Computed values

At the hybrid DFT (HSE06) level, MgPb₄Se₃S₂ [Immm, orthorhombic] (remark: doubtful: it includes the strain energy of another functional's geometry) shows a ΔH_mix relative to MgPb₄S₅ (Immm) and MgPb₄Se₅ (Immm) of 10.93 meV atom⁻¹.